| compound | symmetry | method | remark | mixing energy relative to UN2 and WN2 in the Fm-3m structure [meV per atom] |
|---|---|---|---|---|
| U3WN8 | Pm-3m, cubic | WC | doubtful: it includes the strain energy of another functional's geometry | 65.54 |